Crystal, System, Theory, Remark, Shortest distance from the molecule's Rh to the surface's Ru [Å], Shortest distance from the molecule's O to the surface's Ru [Å], Shortest distance from the molecule's C to the surface's Ru [Å], Elongation of the molecule's most stretched Rh-O bond on adsorption [%], Net Bader charge of the adsorbed molecule [e]
pristine Ru(0001), "tris(acetylacetonato)rhodium adsorbed, surface cell area 1.57 nm²", r²SCAN+rVV10, crowded by its periodic images; the adsorbed molecule has a nearly broken bond, 2.57, 2.07, 2.21, 109, -1.23